First-principles data

- SiGe5N8 in Pm, +1.5% biaxial strain in the (001) plane: vdW-DF2 electron effective mass 0.29 m₀
- orthorhombic GdYGe2 in Amm2, under biaxial strain of +0.5% in the (100) plane: GGA-PBEsol lattice parameter a 3.908 Å, b lattice parameter 4.295 Å, unit-cell parameter c 10.72 Å, calculated density 7.227 g/cc, ⟨dNN⟩ 2.807 Å, smallest first-neighbour distance of gadolinium 2.964 Å